Heusler HfPd2Sn (Fm-3m) | PBEsol (remark: without LO-TO splitting) | ω_max(Γ): 147 1/cm
moncheite (platinum ditelluride), -2.4% (0001) biaxial strain | PBEsol+SOC (remark: doubtful: it relaxed to a cell whose proportions differ from the given one's by over 8%; without LO-TO splitting) | ω_max(Γ): 177 1/cm